DFT results

Q: What does derived from the RPA on formation and cohesion (on r2SCAN's orbitals) give for Nb2CS MAX phase (space group No. 194)?
A: The −ΔHf per unit mass (RPA) is 1.597 kJ/g.

Q: What does derived from the RPA on formation and cohesion (on r2SCAN's orbitals) give for cubic CdS (space group No. 216)?
A: The −ΔHf per unit mass (RPA) is 1.041 kJ/g.

Q: What does derived from the RPA on formation and cohesion (on r2SCAN's orbitals) give for ordered ZnTe0.2Se0.8 (space group No. 119)?
A: The −ΔHf per unit mass (RPA) is 1.040 kJ/g.

Q: What does derived from the RPA on formation and cohesion (on r2SCAN's orbitals) give for V3GaC2 (space group No. 194)?
A: The −ΔHf per unit mass (RPA) is 1.321 kJ/g.

Q: What does derived from the RPA on formation and cohesion (on r2SCAN's orbitals) give for Mn3FeS6 (space group No. 148)?
A: The −ΔHf per unit mass (RPA) is 1.732 kJ/g.